DFT results

crystal, symmetry, case, theory, theoretical direct band gap [eV], experiment
KF(110) surface, "Fm-3m, cubic", 9.4 Å thick film, r2SCAN+D3(BJ)-ATM, 5.482, "bulk KF (rock salt, Fm-3m): band gap = 10.8 eV (mostly low-temperature values)"
Sb2S3, "R-3m, rhombohedral", "atomically thin sheet, layer count 3", HSEsol, 0.696, "bulk Sb2S3 (Pnma): smallest direct gap = 1.72 eV (single crystal, optical absorption)"
Cs2SnCl6(111) surface, "Fm-3m, cubic", 11.5 Å thick film, HSEsol, 4.064, "bulk Cs2SnCl6 (vacancy-ordered double perovskite, Fm-3m): band gap = 3.9 eV"
Ca4Sb2Se(11-20) surface, "P-6m2, hexagonal", 12.4 Å thick film, HSE06, 1.432, -
ScAlO3(001) surface, "C2/m, monoclinic", 12.8 Å thick film, PBE, 4.082, -
MgCdZn2Te4(010) surface, "Cm, monoclinic", 8.8 Å thick film, PBEsol, 1.846, -
ZnSe(110) surface, -, 10.0 Å thick film, rev-vdW-DF2, 1.728, bulk ZnSe (F-43m): band gap = 2.7 eV (bulk)
Ga2AlP2As, Cm, "(010) surface, 7.8 Å film", PBE0@PBE, 2.766, -
Bi4Sb2STe8, "C2/m, monoclinic", "atomically thin sheet, layer count 2", r2SCAN+rVV10, 0.713, -
CaZn2P2, P-3m1, -, HSE06, 1.825, -
HfO2(100) surface, "C2/m, monoclinic", 18.9 Å thick film, PBE0@PBE, 6.127, bulk HfO2 (phase not stated): smallest direct gap = 5.9 eV
In2AlPAs2, "Cm, monoclinic", -, PBE0@PBE, 1.729, -